Ba3MgTaNbO9 (P3m1), neutral O vacancy (next to 1 Mg and 1 Ta), 30-atom cell by r2SCAN → mean outward shift of the defect site's first shell of neighbours 0.078 Å, largest shift of a host atom 0.124 Å
trigonal TaWMo<sub>2</sub>C<sub>4</sub> (No. 156), neutral Vac<sub>C</sub> center (next to 6 Mo), supercell size: 32 atoms by r2SCAN → mean outward shift of the defect site's first shell of neighbours 0.027 Å, largest shift of a host atom 0.048 Å